First-principles data

At the r2SCAN level, tetragonal Dy5Zn3 (103) (space group P4/mmm) shows an E_vac − E_F of 3.42 eV.
According to r2SCAN, the (102) surface of CdZnS2 (space group I-42d) has an E_surf of 0.49 J m-2.
At the r2SCAN level, orthorhombic SrV2O6 (010) (space group Pnma) shows an E_surf of 0.63 J m-2.
According to r2SCAN, orthorhombic Ta3NbCo2 (space group Imma) has a ΔH_f of 0.04 eV per atom.
According to r²SCAN+U, a (311)-oriented surface of jacobsite (MnFe2O4) has an E_surf of 1.44 J m-2.
According to a learned potential, on slabs that it relaxed and DFT didn't, orthorhombic Y2Co5B4 (space group Fmmm) has a Wulff-averaged surface energy from slabs optimized by a machine learning interatomic potential without DFT relaxation of 2.58 J m-2, a surface area share of the dominant form in the equilibrium morphology (slabs relaxed by ML potential, not DFT) of 19 %, a flatness of the Wulff construction from slabs optimized with a machine-learned interatomic potential and not with DFT of 1.06, an elongation of the equilibrium crystal shape from slabs relaxed with a machine-learned potential rather than DFT of 1.04 and a sphericity Ψ of the Wulff construction from slabs optimized with a machine-learned interatomic potential and not with DFT of 0.98.
According to HSE06, triclinic MnTe7S8O32 (space group P1) has a computed VBM–CBM gap of 1.93 eV.
At the HSE06 (on a learned potential's structures, which DFT didn't relax again where its forces were small, with any size correction from that potential's own relaxations, and in HSE06's lattice) level, calcite-type GaBO3 (space group R-3c) shows a 3D migration barrier of interstitial H (HSE06) of 1.003 eV.
According to an optimally tuned hybrid (PBE-based, with a spin-orbit correction), orthorhombic Y4O4S3 (space group Amm2) has a computed band gap indirectness (E_dir − E_g) from the optimally tuned hybrid of 0.00 eV.
At the HSE06 level, tetragonal LuCu2O4 (space group I4_1/a) shows a computed E_g (direct) of 2.12 eV, a theoretical density of 8.20 g/cm3 and a signed distance to the hull of all other phases (positive above) of 23 meV atom⁻¹.
According to r2SCAN, orthorhombic SrCa2CdO4 (space group Cmmm) has a net spin moment of 0.00 μB per atom.
According to r2SCAN, hexagonal YIr3B2 (11-21) (space group P6/mmm) has an E_ads(O) from r2SCAN of -1.37 eV, an E_ads(C) from r2SCAN of 1.68 eV and a difference in adsorption energies (C minus O) at the r²SCAN level of 3.056 eV.